Computed values

compound; space group; functional; mean distance d_avg of the 3 nearest atoms from the Se site [Å]
Hf3ZrSe8; C2/m; DFT-LDA; 2.625
W2HfSnSe8; C2/m; DFT (PBEsol); 2.622
CrPtSe4; P2/m, #10; rev-vdW-DF2; 2.519
barium selenite; P21/m, #11; DFT (PBEsol); 1.719
NbPtSe4; C2/m, #12; PBE+D3(BJ); 2.574
ZrSnSe4; P2/m, #10; PBE+D3(BJ); 2.720
ZrMoSe4; P2/m, #10; rVV10; 2.658
TaNSe; P21/c; DFT-LDA; 2.657
V2TaNbSe8; C2/m, #12; DFT-LDA; 2.486